Within HSE06+D3(BJ), C6H2Cl2N2O (space group P2_12_12_1) (remark: doubtful: it includes the strain energy of another functional's geometry) is found to have a formation energy from the elements of 0.08 eV atom⁻¹.
Within DFT (r2SCAN), InB2Al2P5 (space group C2221) is found to have a formation energy from the elements of -0.26 eV atom⁻¹.
Within r2SCAN+D3(BJ), Zr3Se5Te (space group R3) is found to have a formation energy from the elements of -1.49 eV atom⁻¹.
Au7Ni2In2 (space group C2/m) was studied in DFT-PBEsol, where its formation energy from the elements equals 0.08 eV atom⁻¹.
MoRuSi (space group Pnma) was studied in mBEEF (remark: doubtful: it includes the strain energy of another functional's geometry), where its formation energy from the elements equals -0.37 eV atom⁻¹.
Mg3Pb5S8 (space group R3m) was studied in r2SCAN-L (remark: doubtful: it includes the strain energy of another functional's geometry), where its formation energy from the elements equals -0.87 eV atom⁻¹.
Sn2PTeSe3 (space group C2) was studied in DFT (r2SCAN), where its formation energy from the elements equals -0.12 eV atom⁻¹.
Cs2HfClBr5 (space group I4mm) was studied in PET-OMat-S (machine-learned potential), where its formation energy from the elements equals -1.91 eV atom⁻¹.
Within SevenNet-l3i5 (machine-learned potential), Ba2IrNiCd4 (space group Amm2) is found to have a formation energy from the elements of -0.20 eV atom⁻¹.
Within DFT (r2SCAN), Cs4KCuO2S (space group P4/mmm) is found to have a formation energy from the elements of -1.17 eV atom⁻¹.
NbWB2 (space group P1) (P1 order with 60% unlike pairs) was studied in DFT (r2SCAN), where its formation energy from the elements equals -0.63 eV atom⁻¹.
Within PET-OMAD-S (machine-learned potential), In3Al5P6As2 (space group R3m) is found to have a formation energy from the elements of -0.38 eV atom⁻¹.